Simulation summary

IGZO (InGaZnO4) (space group #10), silicon–magnesium defect pair (Si(Ga)–Mg(Zn)), Ga and Zn ordered in rows, charge +1, C1 symmetry, local vibrational mode: the highest of 4, mainly a stretch of O-Si | PBEsol at r²SCAN's lattice (remark: its lab check passed, but had no case like this) | mode frequency (harmonic): 879 1/cm
dehydrated a-SiO2 (strained, exposed Si sites, 1.4 free OH nm⁻²), O atom (in C4H10O3P; bonded to H and P) of reacted BuPO3H2 (split into C4H10O3P (on Si) and H (on O)), coverage = 0.69/nm2 | PBEsol ΔSCF on r²SCAN+rVV10 geometries (remark: not checked against measurements; one small patch, and a learned potential made the glass; the surface is metastable, as it has a lower form; other products may be lower) | core-level O 1s binding-energy shift (relative to O bonded to H and P in gaseous BuPO3H2): 0.29 eV